A surface Hf atom (bonded to 6 O and H; 1.1 Å below the adsorbate-free surface's top heavy atom) beside reacted B2H6 (rearranged) on OH-terminated m-HfO2(001) (7.6 bridging OH nm⁻²) (0.95 nm⁻² coverage) was studied in r²SCAN ΔSCF on r²SCAN+rVV10 geometries (remark: its lab check passed, but had no case like this; its calibration, in a metal, may not carry over; other products may be lower; less sure for a transition metal in a compound), where its binding energy Eb of the hafnium 4f7/2 level with respect to the vacuum level of the surface without adsorbates (calibrated to one measured line) equals 21.66 eV.